First-principles data

We ran r2SCAN+rVV10 with HSE06 band edges on orthorhombic MgSiN₂(010) covered by cubic ScN(100) and found that its band offset VBM(film) − VBM(substrate) is 1.39 eV and its band offset CBM(film) − CBM(substrate) is -3.27 eV.
When a-Al₂Ba₂O₅ on a GaN substrate is calculated with dielectric-dependent PBE0 (remark: a learned potential made the glass), the computed insulator band gap is 5.55 eV.
When Ca in contact with SiGe(110) is calculated with r2SCAN with HSE06 band edges, the Schottky barrier height for electrons is 0.618 eV and the Schottky barrier height for holes is 0.417 eV.
When cubic NaF(100) on top of cubic RbF(100) is calculated with r2SCAN+rVV10, the ideal work of separation (W_sep) is 0.257 J m⁻², the minimum distance across the interface d_min is 2.43 Å and the dipole-induced potential shift at the interface is 0.580 eV.